Calculated properties

When InPt2Pu2 [P4/mbm] is calculated with TM (remark: not the ground state), the calculated energy band gap is 0.00 eV.
We ran hybrid DFT (HSE06) on MgAlGaSnAs4 [I-4] and found that its calculated energy band gap is 1.59 eV.
When the (100) facet of YAsO [Imm2] (t_film = 5.9 Å) is calculated with BLYP, the calculated energy band gap is 0.00 eV.
We ran hybrid DFT (HSE06) on a (110) film of SnVTi2 (roughly 12 angstroms thick, using the ordered phase's crystallographic axes) and found that its calculated energy band gap is 0.00 eV.
We ran DFT (r2SCAN) on the (110) facet of AgY2Mg [P4/mmm] (t_film = 13.0 Å) and found that its calculated energy band gap is 0.00 eV.
We ran hybrid DFT (HSE06) on the (100) facet of BiAu2Y2 [P4/mbm] (t_film = 11.8 Å) and found that its calculated energy band gap is 0.00 eV.
When SrAg2Zn [R3m] is calculated with r²SCAN+rVV10, the calculated energy band gap is 0.00 eV.
When Pt4Pd3Sb [I4/mmm] is calculated with hybrid DFT (HSE06), the calculated energy band gap is 0.00 eV.
When FeMoBaP2 [I-4m2] is calculated with DFT (PBEsol), the calculated energy band gap is 0.00 eV.
We ran DFT (r2SCAN) on the (010) surface of BiMnSe3 [P21/m] (7.3 Å film) and found that its calculated energy band gap is 0.00 eV.
We ran hybrid DFT (HSE06) on the (101) facet of SnInCu [P4_2/mmc] (t_film = 14.6 Å) and found that its calculated energy band gap is 0.00 eV.
When the (100) facet of Bi2RbCsS4 [C2] (t_film = 15.7 Å) is calculated with DFT (PBEsol), the calculated energy band gap is 1.62 eV.